First-principles data

When a Be substitutional in diamond cubic silicon in Fd-3m is calculated with r2SCAN meta-GGA, the distance from the Be atom to its nearest neighbour, Si (charge -1) is 2.20 Å and the displacement of the Be atom from the lattice site (charge -1) is 0.02 Å.